4H-silicon carbide, B–vacancy complex (B_C–V_C), 4H polytype, charge 0, spin 1/2, on the quasi-cubic site of C and the quasi-cubic site of C, about C1 symmetry, nucleus: Si with 3 C at 1.87 to 1.92 Å, 3.21 Å from the atom with the most spin by HSE (remark: the isotropic part lacks core polarization) → ²⁹Si HFC A_xx (principal value of smallest magnitude) -156 MHz, intermediate-magnitude principal value of the ²⁹Si hyperfine tensor -158 MHz, largest-magnitude principal value of the ²⁹Si hyperfine tensor -217 MHz
silicon-I, Zn–O complex (Zn_Si–O_i), charge -1, spin 1/2, about Cs symmetry, nucleus: Si with 4 Si at 2.36 to 2.37 Å, 5.56 Å from the atom with the most spin by HSE (remark: the isotropic part lacks core polarization) → ²⁹Si HFC A_xx (principal value of smallest magnitude) -34.8 MHz, intermediate-magnitude principal value of the ²⁹Si hyperfine tensor -37.1 MHz, largest-magnitude principal value of the ²⁹Si hyperfine tensor -53.6 MHz